| crystal | space group | theory | result |
|---|---|---|---|
| ScZr23N32 | Pm | r2SCAN | cell volume per atom 12.4 A^3/atom |
| Ta4W18SbP | P4mm | r2SCAN | ρ 17.70 g cm⁻³; E_hull (compound itself excluded from the hull) 97 meV per atom; cohesive energy (E_coh) 7.60 eV atom⁻¹; electronic DOS g(E_F) 0.36 per eV per atom |
| Ruddlesden-Popper HfSr₂O₄ | I4/mmm, No. 139 | r2SCAN | net magnetization 0.00 Bohr magnetons per atom |
| ZrTl₂S₃ | P2₁/m, No. 11 | the study of doping limits (r²SCAN+rVV10, against HSE06's band edges) | depth of the n-type pinning level below the bottom of the conduction band -0.08 eV; p-type pinning energy relative to the VBM -0.42 eV |
| La₄CaO₂N₃ | R-3m, No. 166 | r²SCAN+rVV10 | cell volume per atom 17.3 A^3/atom |
| K3TaNb2O9 | Cmm2 | r2SCAN | ΔE_f -2.83 eV atom⁻¹ |
| Zn₂AsI | I-42d, No. 122 | r²SCAN+rVV10 | net magnetization 0.00 Bohr magnetons per atom |
| Ca2Dy15I16Cl31 | P1 | optB86b-vdW | cell volume per atom 33.8 A^3/atom |